| formula | space group | case | theory | remark | result |
|---|---|---|---|---|---|
| uncovered (111) face of iridium | - | O atom (in OS; bonded to S, and to Ir of the surface) of reacted SOCl2 (split into OS (on Ir) and 2 × Cl (on Ir)), surface concentration Γ = 0.98 nm⁻² | r2SCAN ΔSCF on r2SCAN+rVV10 geometries | other products may be lower | Fermi-referenced O 1s XPS binding energy calibrated to a single measured peak 530.07 eV |
| Ge | Fd3̄m, #227 | interstitial H at the 30° Shockley partial, Burgers vector 1/6⟨112⟩, line along ⟨110⟩, glide plane (111), core structure: glide set, with its core atoms paired along the line, one defect per 16.1 Å of line | HSE06 on r2SCAN geometries | not checked against measurements; an electronic state is unsure | equilibrium charge state q at the dislocation core for EF = E_VBM + Eg/2 -1 e; equilibrium charge state q in the bulk for EF = E_VBM + Eg/2 1 e; Fermi level above the bulk VBM at which the defect at the core changes between charge states +1 and -1 0.35 eV; (+1/-1) transition level above the bulk valence band maximum for the defect in bulk material 0.47 eV |
| diamond cubic Si | Fd-3m | Sb on Si's site next to interstitial N, charge 0, atom: N with 3 Si at 1.71 to 1.79 Å, part of the defect | HSE06 ΔSCF on r2SCAN geometries | such values missed their lab check; one k-point can split like atoms by about 0.3 eV | N 1s core-level binding energy shift relative to substitutional N on the Si site in charge state -1 -0.63 eV |
| Mo(110) with adsorbed C₆H₆ | - | - | rev-vdW-DF2 | this method missed its lab check on binding energies | ΔG of adsorption at 200 °C and a pressure of 10 Pa, harmonic adsorbate model -1.34 eV; ΔG of adsorption at 300 °C and a pressure of 10 Pa, harmonic adsorbate model -1.09 eV; ΔG of adsorption at 400 °C and a pressure of 10 Pa, harmonic adsorbate model -0.83 eV |
| (001) SnF₄ surface | - | reaction SnCl3* + F* → Sn vacancy + SnFCl3(g) at a top Sn atom (originally bonded to 6 F), 1.65 nm² surface cell | RPBE//r2SCAN+rVV10 | not checked against measurements; a state may be metastable | desorption energy (E_des) of the etch product -0.26 eV |
| methylated amorphous SiO₂ with 2.8 Si-CH₃/nm² and 1.4 OH/nm² (model of SiOCH) | - | benzotriazole adsorbed, at a gas pressure of 10 Pa, in a 1.45 nm² simulation cell | transition-state theory on rev-vdW-DF2//r2SCAN+rVV10 | not checked against measurements; one patch of a glass that a learned potential made; the slab may have a lower form | lg θeq for molecular adsorption at 250 °C, with no reactions considered -5.6 |
| 4-atom W cluster on the bare TaC(100) surface | - | non-reacted adsorption configuration | PBEsol | the same calculation in r2SCAN+rVV10 missed its lab check | energy of the heaped or upright form less the flat-lying form 2.96 eV |
| beta-Si₃N₄ | - | Mg_Si–Hᵢ complex, charge 0, spin 1/2, about Cs symmetry, nucleus: Si with 4 N at 1.73 to 1.74 Å, 3.33 Å from the atom with the most spin, mean of 2 alike | r2SCAN on HSE06 geometries | the isotropic part lacks core polarization | ²⁹Si a_iso 4.49 MHz; b(²⁹Si) (A∥ = a + 2b) -0.59 MHz |
| the gas-phase ion-pair formation e⁻ + NF2Br → NF2⁺ + Br⁻ + e⁻ | - | - | r2SCAN-D4//ωB97X-D3(BJ) | not checked against measurements | thermodynamic energy threshold E_thr at 0 K 9.40 eV |
| amorphous indium gallium zinc oxide with an atomic ratio of In:Ga:Zn = 4:2:3 | - | In atom (bonded to 5 O; to 6 O without the defect; 3.99 Å from the defect) at an O vacancy (charge +2; the missing O was bonded to 1 In, 2 Ga and 1 Zn; nearest metals In at 2.2 Å, Ga at 2.2 Å, Ga at 2.4 Å, Zn at 3.1 Å and Ga at 3.2 Å) | r2SCAN | such values missed their lab check, which had only other elements; a learned potential made the glass; the structure isn't a minimum in HSE06 | ¹¹⁵In NQCC (C_Q) -264 MHz; asymmetry parameter η of the electric field gradient tensor 0.75 |
| O vacancy in an W(110)/amorphous HfO₂/W(110) stack with 6.2 more O per nm² | - | 4-fold Hf-coordinated site in a-HfO₂, 3.6 Å from the electrode's outermost plane at interface 2, 8.8×10¹³ cm⁻² | HSE06 | one site in one model; only its sign was checked against measurements | change in electron barrier height, ΔΦB,n (positive = higher EWF) 0.01 eV |
| H₂O adsorbed on the clean Cu(111) surface | - | 1.14 intact molecules per nm² | rev-vdW-DF2 | the same calculation in r2SCAN+rVV10 missed its lab check | energy of adsorption, negative when adsorption is favorable -0.31 eV |